Calculated properties

| Compound | Symmetry | Functional | Plasma frequency [eV] | Rms Fermi velocity [×10⁵ m/s] | Resistivity times mean free path [×10⁻¹⁶ Ω m²] | Lowest plasma frequency [eV] | Highest plasma frequency [eV] | Resistivity times mean free path along best axis [×10⁻¹⁶ Ω m²] |
|---|---|---|---|---|---|---|---|---|
| Ti2Fe2Ir2ZnAl | P-4m2 | r2SCAN | 2.45 | 3.56 | 32.3 | 1.34 | 2.85 | 25.2 |